formula  theory  remark  result
InAs₀.₇₅P₀.₂₅/InAs heterojunction, coherently strained to (001)-oriented InAs₀.₇₅P₀.₂₅  HSE06 + SOC  -  conduction band offset (InAs relative to InAs₀.₇₅P₀.₂₅) -0.115 eV; valence band offset (InAs₀.₇₅P₀.₂₅ relative to InAs) -0.121 eV; calculated band gap Eg of InAs₀.₇₅P₀.₂₅ 0.544 eV; calculated band gap Eg of InAs 0.308 eV
Al₀.₃₁₂₅Ga₀.₆₈₇₅As₀.₆₂₅P₀.₃₇₅/AlAs₀.₂₅P₀.₇₅ heterojunction, coherently strained to (001)-oriented AlAs₀.₂₅P₀.₇₅  HSE06 + SOC  -  conduction band offset (AlAs₀.₂₅P₀.₇₅ relative to Al₀.₃₁₂₅Ga₀.₆₈₇₅As₀.₆₂₅P₀.₃₇₅) -0.437 eV; valence band offset (Al₀.₃₁₂₅Ga₀.₆₈₇₅As₀.₆₂₅P₀.₃₇₅ relative to AlAs₀.₂₅P₀.₇₅) 0.652 eV; calculated band gap Eg of Al₀.₃₁₂₅Ga₀.₆₈₇₅As₀.₆₂₅P₀.₃₇₅ 1.898 eV; calculated band gap Eg of AlAs₀.₂₅P₀.₇₅ 2.113 eV
InSb/Hg₀.₁₂₅Cd₀.₂₅Mg₀.₆₂₅Te heterojunction, coherently strained to (110)-oriented InSb  HSE06 + SOC  this method failed a lab check: barrier for electrons  conduction band offset (Hg₀.₁₂₅Cd₀.₂₅Mg₀.₆₂₅Te relative to InSb) 0.810 eV
CdS/Hg₀.₁₈₇₅Zn₀.₆₂₅Cd₀.₁₈₇₅S heterojunction, coherently strained to (001)-oriented GaAs  HSE06 + SOC  -  conduction band offset (Hg₀.₁₈₇₅Zn₀.₆₂₅Cd₀.₁₈₇₅S relative to CdS) 0.261 eV; valence band offset (CdS relative to Hg₀.₁₈₇₅Zn₀.₆₂₅Cd₀.₁₈₇₅S) -0.091 eV; calculated band gap Eg of CdS 2.043 eV; calculated band gap Eg of Hg₀.₁₈₇₅Zn₀.₆₂₅Cd₀.₁₈₇₅S 2.213 eV
In₀.₁₂₅Al₀.₈₇₅P/Al₀.₃₇₅Ga₀.₆₂₅As heterojunction, coherently strained to (001)-oriented GaAs  HSE06 + SOC  -  conduction band offset (Al₀.₃₇₅Ga₀.₆₂₅As relative to In₀.₁₂₅Al₀.₈₇₅P) 0.506 eV; valence band offset (In₀.₁₂₅Al₀.₈₇₅P relative to Al₀.₃₇₅Ga₀.₆₂₅As) -0.643 eV; calculated band gap Eg of In₀.₁₂₅Al₀.₈₇₅P 1.949 eV; calculated band gap Eg of Al₀.₃₇₅Ga₀.₆₂₅As 1.812 eV
Hg₀.₁₂₅Mg₀.₈₇₅Te/CdS₀.₀₆₂₅Te₀.₉₃₇₅ heterojunction, coherently strained to (001)-oriented CdTe  HSE06 + SOC  -  conduction band offset (CdS₀.₀₆₂₅Te₀.₉₃₇₅ relative to Hg₀.₁₂₅Mg₀.₈₇₅Te) -0.829 eV; valence band offset (Hg₀.₁₂₅Mg₀.₈₇₅Te relative to CdS₀.₀₆₂₅Te₀.₉₃₇₅) -0.455 eV; calculated band gap Eg of Hg₀.₁₂₅Mg₀.₈₇₅Te 2.456 eV; calculated band gap Eg of CdS₀.₀₆₂₅Te₀.₉₃₇₅ 1.172 eV
In₀.₁₈₇₅Al₀.₈₁₂₅As₀.₆₂₅Sb₀.₃₇₅/In₀.₅Ga₀.₅As heterojunction, coherently strained to (001)-oriented InP  HSE06 + SOC  -  conduction band offset (In₀.₅Ga₀.₅As relative to In₀.₁₈₇₅Al₀.₈₁₂₅As₀.₆₂₅Sb₀.₃₇₅) -0.941 eV; valence band offset (In₀.₁₈₇₅Al₀.₈₁₂₅As₀.₆₂₅Sb₀.₃₇₅ relative to In₀.₅Ga₀.₅As) 0.007 eV; calculated band gap Eg of In₀.₁₈₇₅Al₀.₈₁₂₅As₀.₆₂₅Sb₀.₃₇₅ 1.586 eV; calculated band gap Eg of In₀.₅Ga₀.₅As 0.652 eV
Al₀.₉₃₇₅Ga₀.₀₆₂₅Sb/In₀.₈₇₅Al₀.₁₂₅As₀.₆₂₅Sb₀.₃₇₅ heterojunction, coherently strained to (110)-oriented In₀.₁₈₇₅Ga₀.₈₁₂₅Sb  HSE06 + SOC  -  conduction band offset (In₀.₈₇₅Al₀.₁₂₅As₀.₆₂₅Sb₀.₃₇₅ relative to Al₀.₉₃₇₅Ga₀.₀₆₂₅Sb) -1.162 eV; valence band offset (Al₀.₉₃₇₅Ga₀.₀₆₂₅Sb relative to In₀.₈₇₅Al₀.₁₂₅As₀.₆₂₅Sb₀.₃₇₅) -0.066 eV; calculated band gap Eg of Al₀.₉₃₇₅Ga₀.₀₆₂₅Sb 1.487 eV; calculated band gap Eg of In₀.₈₇₅Al₀.₁₂₅As₀.₆₂₅Sb₀.₃₇₅ 0.259 eV
BaHf₀.₂₅Ge₀.₇₅O₃/SrZr₀.₂₅Ge₀.₇₅O₃ heterojunction, coherently strained to (001)-oriented BaHf₀.₂₅Ge₀.₇₅O₃  a dielectric-dependent hybrid + SOC  this method failed a lab check: barrier for electrons  conduction band offset (SrZr₀.₂₅Ge₀.₇₅O₃ relative to BaHf₀.₂₅Ge₀.₇₅O₃) 0.821 eV
In₀.₁₂₅Al₀.₈₇₅P/In₀.₆₈₇₅Ga₀.₃₁₂₅P heterojunction, coherently strained to (001)-oriented GaAs₀.₉₃₇₅Sb₀.₀₆₂₅  HSE06 + SOC  -  conduction band offset (In₀.₆₈₇₅Ga₀.₃₁₂₅P relative to In₀.₁₂₅Al₀.₈₇₅P) 0.128 eV; valence band offset (In₀.₁₂₅Al₀.₈₇₅P relative to In₀.₆₈₇₅Ga₀.₃₁₂₅P) -0.360 eV; calculated band gap Eg of In₀.₁₂₅Al₀.₈₇₅P 1.892 eV; calculated band gap Eg of In₀.₆₈₇₅Ga₀.₃₁₂₅P 1.659 eV
MgS0.125Se0.625Te0.25/MgS0.625Se0.1875Te0.1875 on InP(001)  HSE06 + SOC  -  conduction band offset (MgS₀.₆₂₅Se₀.₁₈₇₅Te₀.₁₈₇₅ relative to MgS₀.₁₂₅Se₀.₆₂₅Te₀.₂₅) 0.046 eV; calculated band gap Eg of MgS₀.₁₂₅Se₀.₆₂₅Te₀.₂₅ 2.864 eV; calculated band gap Eg of MgS₀.₆₂₅Se₀.₁₈₇₅Te₀.₁₈₇₅ 3.263 eV
In₀.₉₃₇₅Al₀.₀₆₂₅As/InAs₀.₇₅Sb₀.₂₅ heterojunction, coherently strained to (001)-oriented In₀.₉₃₇₅Al₀.₀₆₂₅As  HSE06 + SOC  -  conduction band offset (InAs₀.₇₅Sb₀.₂₅ relative to In₀.₉₃₇₅Al₀.₀₆₂₅As) -0.022 eV; valence band offset (In₀.₉₃₇₅Al₀.₀₆₂₅As relative to InAs₀.₇₅Sb₀.₂₅) -0.354 eV; calculated band gap Eg of In₀.₉₃₇₅Al₀.₀₆₂₅As 0.433 eV; calculated band gap Eg of InAs₀.₇₅Sb₀.₂₅ 0.057 eV
AlAs₀.₂₅P₀.₇₅/MgS₀.₅Se₀.₅ heterojunction, coherently strained to (110)-oriented GaAs  HSE06 + SOC  this method failed a lab check: barrier for electrons  conduction band offset (MgS₀.₅Se₀.₅ relative to AlAs₀.₂₅P₀.₇₅) 0.374 eV
MgS₀.₁₈₇₅Se₀.₅Te₀.₃₁₂₅/ZnTe heterojunction, coherently strained to (110)-oriented GaSb  HSE06 + SOC  -  conduction band offset (ZnTe relative to MgS₀.₁₈₇₅Se₀.₅Te₀.₃₁₂₅) 0.235 eV; valence band offset (MgS₀.₁₈₇₅Se₀.₅Te₀.₃₁₂₅ relative to ZnTe) -1.122 eV; calculated band gap Eg of MgS₀.₁₈₇₅Se₀.₅Te₀.₃₁₂₅ 2.840 eV; calculated band gap Eg of ZnTe 1.953 eV
CaZr₀.₇₅Sn₀.₂₅O₃/KTaO₃ heterojunction, coherently strained to (001)-oriented SrTiO₃  a dielectric-dependent hybrid + SOC  this method failed a lab check: barrier for electrons  conduction band offset (KTaO₃ relative to CaZr₀.₇₅Sn₀.₂₅O₃) -2.562 eV
BaSnO₃/PbHf₀.₂₅Sn₀.₇₅O₃ heterojunction, coherently strained to (001)-oriented PrScO₃  a dielectric-dependent hybrid + SOC  this method failed a lab check: barrier for electrons  conduction band offset (PbHf₀.₂₅Sn₀.₇₅O₃ relative to BaSnO₃) 0.978 eV
AlAs₀.₀₆₂₅P₀.₉₃₇₅/GaP heterojunction, coherently strained to (110)-oriented GaP  HSE06 + SOC  -  conduction band offset (GaP relative to AlAs₀.₀₆₂₅P₀.₉₃₇₅) 0.611 eV; valence band offset (AlAs₀.₀₆₂₅P₀.₉₃₇₅ relative to GaP) -0.511 eV; calculated band gap Eg of AlAs₀.₀₆₂₅P₀.₉₃₇₅ 2.119 eV; calculated band gap Eg of GaP 2.218 eV
Sr0.5Pb0.5SnO3/SrSnO3 on Sr0.5Pb0.5SnO3(001)  a dielectric-dependent hybrid + SOC  this method failed a lab check: barrier for electrons  conduction band offset (SrSnO₃ relative to Sr₀.₅Pb₀.₅SnO₃) -0.128 eV
K₀.₅Na₀.₅TaO₃/Sr₀.₅Pb₀.₅Zr₀.₅Ti₀.₅O₃ heterojunction, coherently strained to (001)-oriented PbTiO₃  a dielectric-dependent hybrid + SOC  this method failed a lab check: barrier for electrons  conduction band offset (Sr₀.₅Pb₀.₅Zr₀.₅Ti₀.₅O₃ relative to K₀.₅Na₀.₅TaO₃) 0.550 eV
GaAs₀.₃₁₂₅P₀.₆₈₇₅/GaAs₀.₀₆₂₅P₀.₉₃₇₅ heterojunction, coherently strained to (001)-oriented GaAs₀.₁₈₇₅P₀.₈₁₂₅  HSE06 + SOC  -  conduction band offset (GaAs₀.₀₆₂₅P₀.₉₃₇₅ relative to GaAs₀.₃₁₂₅P₀.₆₈₇₅) -0.078 eV; valence band offset (GaAs₀.₃₁₂₅P₀.₆₈₇₅ relative to GaAs₀.₀₆₂₅P₀.₉₃₇₅) 0.168 eV; calculated band gap Eg of GaAs₀.₃₁₂₅P₀.₆₈₇₅ 2.024 eV; calculated band gap Eg of GaAs₀.₀₆₂₅P₀.₉₃₇₅ 2.114 eV
BaHf0.75Ti0.25O3/Ba0.5Pb0.5SnO3 on Ba0.5Pb0.5SnO3(001)  a dielectric-dependent hybrid + SOC  this method failed a lab check: barrier for electrons  conduction band offset (Ba₀.₅Pb₀.₅SnO₃ relative to BaHf₀.₇₅Ti₀.₂₅O₃) -1.402 eV
Al₀.₃₁₂₅Ga₀.₆₈₇₅Sb/In₀.₁₂₅Ga₀.₈₇₅Sb heterojunction, coherently strained to (001)-oriented GaSb  HSE06 + SOC  -  conduction band offset (In₀.₁₂₅Ga₀.₈₇₅Sb relative to Al₀.₃₁₂₅Ga₀.₆₈₇₅Sb) -0.347 eV; valence band offset (Al₀.₃₁₂₅Ga₀.₆₈₇₅Sb relative to In₀.₁₂₅Ga₀.₈₇₅Sb) -0.183 eV; calculated band gap Eg of Al₀.₃₁₂₅Ga₀.₆₈₇₅Sb 0.984 eV; calculated band gap Eg of In₀.₁₂₅Ga₀.₈₇₅Sb 0.453 eV
In₀.₆₈₇₅Al₀.₂₅Ga₀.₀₆₂₅P/In₀.₃₇₅Al₀.₆₂₅As₀.₆₈₇₅P₀.₃₁₂₅ heterojunction, coherently strained to (001)-oriented InP  HSE06 + SOC  -  conduction band offset (In₀.₃₇₅Al₀.₆₂₅As₀.₆₈₇₅P₀.₃₁₂₅ relative to In₀.₆₈₇₅Al₀.₂₅Ga₀.₀₆₂₅P) 0.161 eV; valence band offset (In₀.₆₈₇₅Al₀.₂₅Ga₀.₀₆₂₅P relative to In₀.₃₇₅Al₀.₆₂₅As₀.₆₈₇₅P₀.₃₁₂₅) -0.140 eV; calculated band gap Eg of In₀.₆₈₇₅Al₀.₂₅Ga₀.₀₆₂₅P 1.739 eV; calculated band gap Eg of In₀.₃₇₅Al₀.₆₂₅As₀.₆₈₇₅P₀.₃₁₂₅ 1.760 eV
GaAs0.5Sb0.5/In0.375Al0.625Sb on InAs(001)  HSE06 + SOC  -  conduction band offset (In₀.₃₇₅Al₀.₆₂₅Sb relative to GaAs₀.₅Sb₀.₅) 0.836 eV; valence band offset (GaAs₀.₅Sb₀.₅ relative to In₀.₃₇₅Al₀.₆₂₅Sb) 0.009 eV; calculated band gap Eg of GaAs₀.₅Sb₀.₅ 0.299 eV; calculated band gap Eg of In₀.₃₇₅Al₀.₆₂₅Sb 1.144 eV